crystal; space group; case; theory; remark; result
indium orthoniobate; No. 13; Ag_In center, 1 out of 4; MS2; -; "net spin moment of the cell 2 μB; largest spin moment on one atom 0.777 μB"
α-quartz silicon dioxide; No. 154; Li_Si center, doped with 4.17% lithium; DFT (PBEsol); -; "net spin moment of the cell 3 μB; largest spin moment on one atom 0.510 μB"
MgY2HfO6; No. 14; P_O center (site 3 of 3), 1 out of 24; DFT (PBEsol); -; "net spin moment of the cell 1 μB; largest spin moment on one atom 0.418 μB"
distrontium stannate; No. 64; Rh_Sn center, 1 out of 4; PBEsol+SOC; doubtful: the moment doesn't fit the electron count, so bands are partly filled on this k-mesh; "net spin moment of the cell 0.653 μB; largest spin moment on one atom 0.338 μB; largest orbital moment on one atom, in size 0.021 μB"
post-perovskite magnesium metagermanate; -; Ru_Ge center, 1 out of 6; DFT-LDA; -; net spin moment of the cell 1.997 μB
Ba5Ta4O15; P-3m1; In substituting for Ta (3-fold site), 1 in 4; r2SCAN+rVV10; -; "net spin moment of the cell 2 μB; largest spin moment on one atom 0.643 μB"
ZrGeO4; I41/a; Gd substituting for Zr, 1 in 4; PBEsol+SOC; -; "net spin moment of the cell 5.957 μB; largest spin moment on one atom 6.695 μB; largest orbital moment on one atom, in size 0.023 μB"
LiInW2O8; C2/c; Cl substituting for O (site 4 of 4), 1 in 32; r2SCAN+rVV10; -; "net spin moment of the cell 1 μB; largest spin moment on one atom 0.355 μB"
LiInPb2O6; No. 146; neutral V_Pb center (site 2 of 2), 30-site supercell; r2SCAN+rVV10; -; "net spin moment of the cell 4 μB; largest spin moment on one atom 0.837 μB"
TaRuFeAl; F-43m; neutral Al-on-Fe antisite, 32-atom cell; r2SCAN meta-GGA; doubtful: the moment doesn't fit the electron count, so bands are partly filled on this k-mesh; "net spin moment of the cell 0.778 μB; largest spin moment on one atom 0.419 μB"
ZrSe2Br2; No. 12; Nb_Zr center, 1 out of 10; rVV10; -; "net spin moment of the cell 1 μB; largest spin moment on one atom 0.583 μB"
MgSc2MoO6; No. 146; neutral Sc_Mo center, 40-site supercell; BEEF-vdW; -; "net spin moment of the cell 5.001 μB; largest spin moment on one atom 1.310 μB"
Ca3Lu4O9; No. 146; neutral Lu_i center, 32-site supercell; r2SCAN meta-GGA; doubtful: the moment doesn't fit the electron count, so bands are partly filled on this k-mesh; "net spin moment of the cell 2.875 μB; largest spin moment on one atom 0.257 μB"
tetragonal tungstic oxide; No. 130; Mg_W center, 1 out of 8; HSE06 hybrid DFT; doubtful; net spin moment of the cell 3.999 μB
In4P2AsSb; P3m1; neutral In vacancy (next to 3 P and 1 Sb), 32-atom cell; MS0; doubtful: the moment doesn't fit the electron count, so bands are partly filled on this k-mesh; "net spin moment of the cell 1.222 μB; largest spin moment on one atom 0.170 μB"
MnGa2S4; I-4; Sn substituting for Ga (site 1 of 2), 1 in 10; r2SCAN meta-GGA; -; "net spin moment of the cell 24 μB; largest spin moment on one atom 4.377 μB"
Cd7HgS6Se2; No. 156; P_Se center (next to 4 Cd), 1 out of 6; DFT (PBEsol); doubtful; "net spin moment of the cell 0.190 μB; largest spin moment on one atom 0.052 μB"
tetragonal spinel GeCu2O4; -; Ru_Cu center, 1 out of 8; r2SCAN+rVV10; doubtful: the moment doesn't fit the electron count, so bands are partly filled on this k-mesh; "net spin moment of the cell 2.367 μB; largest spin moment on one atom 1.922 μB"
Ga4SeS3; P-6m2; Ge substituting for Ga (site 4 of 4), 1 in 24; rVV10; doubtful; "net spin moment of the cell 0.250 μB; largest spin moment on one atom 0.039 μB"
Mg14YMn; P-6m2; Pb substituting for Mg (next to 12 Mg), 1 in 42; HSE06 hybrid DFT; doubtful: differences from other cells or methods may come from unequal k-meshes, smearings or other settings; net spin moment of the cell 14.88 μB
MoBiF6; No. 148; neutral V_Bi center, 32-site supercell; r2SCAN meta-GGA; -; "net spin moment of the cell 9 μB; largest spin moment on one atom 1.981 μB"
ScInAl2N4; No. 12; Cd_Al center, 1 out of 8; r2SCAN meta-GGA; -; "net spin moment of the cell 1 μB; largest spin moment on one atom 0.138 μB"
Li3NbO4; I-43m; Zn substituting for Li, 1 in 12; AM05; -; "net spin moment of the cell 1 μB; largest spin moment on one atom 0.549 μB"
In2AlBAs4; No. 38; Si_B center, 1 out of 4; DFT-LDA; doubtful; "net spin moment of the cell 0.004 μB; largest spin moment on one atom 0.000 μB"